Calculated properties

r2SCAN ΔSCF on r2SCAN+rVV10 geometries predicts that a C atom (bonded to 2 C and F) of intact adsorbed hexafluorobutadiene on bare (0001)-oriented β-Si3N4 surface (θ = 0.67 nm⁻²) (remark: its lab check passed, but had no case like this; the surface is metastable, as it has a lower form; at best metastable, as a reacted form is lower; less sure, as electrons probably drifted into a level that the hole pulls down) has a C 1s core-level binding energy (CLBE, from the surface's pre-adsorption vacuum level, aligned to one measured peak) of 293.56 eV. HSE06 ΔSCF on r2SCAN+rVV10 geometries gives a C atom (in C3H9Si; bonded to 3 H and Si; C-Si 1.85 Å; one of 2 alike) of reacted SiMe3Cl (split into C3H9Si (on O) and Cl (on Hf)) on bare non-crystalline HfO2 (θ = 0.84 nm⁻²) (remark: its lab check passed, but had no case like this; one small patch, and a learned potential made the glass; other products may be lower) a C 1s core-level binding energy (CLBE, from the surface's pre-adsorption vacuum level, aligned to one measured peak) of 289.03 eV. r2SCAN ΔSCF on r2SCAN+rVV10 geometries predicts that a C atom (in a molecule with no bond to the surface; bonded to 2 H, C and Si) of intact adsorbed Si(nPr)(OMe)3 on α-cristobalite SiO2(101) surface with 2.4 OSi(CH3)3 and 2.4 OH groups per nm² (θ = 0.61 nm⁻²) (remark: its lab check passed, but had no case like this; one of several forms of this termination) has a C 1s core-level binding energy (CLBE, from the surface's pre-adsorption vacuum level, aligned to one measured peak) of 289.47 eV. HSE06 ΔSCF on r2SCAN+rVV10 geometries predicts that a C atom (bonded to H and 3 C; one of 3 alike) of intact adsorbed Al(iBu)3 on hydroxylated α-Al2O3(0001), with 15.3 bridging OH per nm² (coverage 0.73 per nm²) (remark: its lab check passed, but had no case like this) has a C 1s core-level binding energy (CLBE, from the surface's pre-adsorption vacuum level, aligned to one measured peak) of 288.71 eV. r2SCAN ΔSCF on r2SCAN+rVV10 geometries gives a C atom (bonded to 3 H and N; C-N 1.47 Å; one of 9 alike) of intact adsorbed Ta(NMe2)5 on clean (-111)-oriented monoclinic ZrO2 surface (θ = 0.75 nm⁻²) (remark: its lab check passed, but had no case like this; partly dissociated, with a bond stretched by over 18%) a C 1s core-level binding energy (CLBE, from the surface's pre-adsorption vacuum level, aligned to one measured peak) of 290.31 eV. r2SCAN ΔSCF on r2SCAN+rVV10 geometries predicts that a C atom (in C4H12NSi; bonded to 3 H and C; one of 2 alike) of the adsorbed product of the step O-H* + SiH2(NEt2)2 → O-SiH2(NEt2)* + HNEt2 on OH/H-terminated Ge(100)-(2×1) (one of each per dimer, all OH on the same side of the dimer row) (θ = 0.78 nm⁻²) (remark: its lab check passed, but had no case like this; the product may have lower forms) has a C 1s core-level binding energy (CLBE, from the surface's pre-adsorption vacuum level, aligned to one measured peak) of 289.61 eV.